Computed values

1. amorphous phase of InGaZnO4 (3 K/ps quench), O atom (neighbours Zn at 2.00 Å (which has 4 O), Zn at 2.01 Å (5 O), Zn at 2.07 Å (4 O), In at 2.18 Å (5 O); 2.35 Å from the defect) at interstitial H (charge 0; as H on metal; nearest metals Zn at 1.7 Å, Zn at 1.7 Å, Ga at 2.8 Å, In at 3.1 Å and In at 3.2 Å): DFT (r2SCAN) (remark: a learned potential made the glass; the structure isn't a minimum in HSE06; this form is never the stable one in HSE06) s-orbital spin population in the atom's PAW sphere 0.006 electrons, p spin population ρp inside the atom's PAW sphere 0.154 electrons